DFT results

Task: estimate the PBEsol result for Li4Cu (I4/mmm).
Answer: B_0 21 GPa